Computed values

With r²SCAN+rVV10, we obtain for the reaction Ru(chd)(CO)3 → Ru(chd)(CO)2* + CO (Ru(chd)(CO)3 = tricarbonyl(1,3-cyclohexadiene)ruthenium) at a full inhibitor layer of acetic acid (bound by AcOH + OH* → C2H3O2* + H2O; 0.7 per nm²) on methylated amorphous SiO2 (a model of SiOCH), with 2.8 Si-CH3 and 1.4 OH per nm² (1.45 nm² cell) (remark: an unconfirmed saddle; one patch of a glass that a learned potential made; the slab may have a lower form) a q$_{Bader}$ of the reacting O atom at the transition state of -1.68 e, a q$_{Bader}$ of the reacting Ru atom at the transition state of 0.82 e and a q$_{Bader}$ of the reacting C atom at the transition state of 1.12 e. With ωB97X-D3(BJ), we obtain for gaseous SiMe(NC4H8)⁻ (doublet, anion of: methyl(pyrrolidino)silicon) (remark: more diffuse functions might bind the anion more; the ion is at best metastable) an energy of zero-point vibrations of 4.218 eV. Calculations on an In atom (neighbours O at 2.12, 2.17, 2.18, 2.19 and 2.20 Å; nearest metal Zn at 2.87 Å; 2.19 Å from the defect) at an O vacancy (charge +1; the missing O was bonded to 3 In and 2 Zn; nearest metals Zn at 1.8 Å, In at 2.2 Å, In at 2.4 Å, Zn at 2.5 Å and In at 2.7 Å) in amorphous In-Zn oxide (In:Zn = 1:2) with HSE06 on r²SCAN geometries (remark: not checked against measurements; a learned potential made the glass; it may ionize in a larger cell; this method's Ga and In couplings were 30 to 70% too small in two measured radicals; the isotropic part lacks core polarization; this form is never the stable one in HSE06) yield an A$_{iso}$(¹¹⁵In) of 1156 MHz, an A$_{min}$(¹¹⁵In) (hyperfine principal value of smallest magnitude) of 1108 MHz, an intermediate-magnitude principal value of the ¹¹⁵In hyperfine tensor of 1110 MHz and a principal hyperfine parameter A$_{ii}$ of ¹¹⁵In (largest in magnitude) of 1250 MHz. With harmonic transition-state theory on r²SCAN+rVV10//rev-vdW-DF2, we obtain for the reaction CH3CH(C)NC(CH3)NCH(CH)CH3* → CH3CH(C)NC(CH3)N* + CH3CHCH* on Co(0001) (remark: the same calculation in rev-vdW-DF2 missed its lab check on barriers; its magnetic state may differ from rev-vdW-DF2's) a base-10 logarithm of the forward reaction rate constant in s⁻¹ at 200 °C of 6.8, a base-10 logarithm of the forward reaction rate constant in s⁻¹ at 300 °C of 7.9, a base-10 logarithm of the forward reaction rate constant in s⁻¹ at 400 °C of 8.8 and a base-10 logarithm of the per-site reverse rate constant in s⁻¹ at 300 °C and unit coverages of 3.6. Calculations on aqueous Si-N acid hydrolysis of Si(NH$_{2}$)$_{3}$-NHSiH$_{3}$ (SiN cluster model) with H$_{3}$O⁺ (explicit solvation by 3 further H2O, 1 mol dm⁻³ etchant, associative mechanism as an alternative to the lowest route found) with r²SCAN-D4/SMD//B3LYP-D4 (remark: this method missed its lab check; ωB97M-V's Si-N barriers are far below those from measured etch rates) yield an activation free energy at 25 °C (largest rise from the reactants or any earlier minimum) of 63.4 kJ/mol. With r²SCAN+rVV10, we obtain for one zirconium atom on a suspended hexagonal BN single layer with a four-atom nanopore centred on a missing B site, its three neighbours also missing (at its final position after adsorption) (remark: this method missed its lab check) a distance of the atom from the monolayer mid-plane of 0.01 Å. With a collision-limit estimate on ωB97M-V//PBE0-D3(BJ) with Lindemann falloff, we obtain for the gas-phase reaction MoCp(CO)2(NO) → MoCp(CO)(NO) + CO (remark: not checked against measurements; a ground state's spin is unsure) an upper bound on the rate constant as log10(k/s⁻¹), 300 °C, 100 Pa N$_{2}$ of 0.0. With DFT-PBEsol, we obtain for a monolayer of NbOBr$_{2}$ isostructural with NbOI$_{2}$ (ε$_{biaxial}$ = +2%, optimised from a polar initial guess) (remark: the same calculation in r2SCAN+rVV10 missed its lab check) a polar displacement of the metals along the metal-oxygen chain axis of 0.169 Å.